Calculated properties

clean GaN(10-10), recoil ejection of N from the surface, kick 50° from the outward normal at a random open azimuth to the N atom, which has 3 N-Ga bonds to the surface and is outermost, 0.99 nm² cell at 0 K, one trajectory after a recoil of 8.592 eV | r²SCAN molecular dynamics | attractive force drawing N back to the surface after 7.93 fs: 0.39 eV/Å | attractive force drawing N back to the surface after 15.35 fs: 3.56 eV/Å | attractive force drawing N back to the surface after 25.76 fs: 1.36 eV/Å | attractive force drawing N back to the surface after 36.53 fs: 0.87 eV/Å | attractive force drawing N back to the surface after 52 fs: 0.64 eV/Å | attractive force drawing N back to the surface after 69.11 fs: 0.31 eV/Å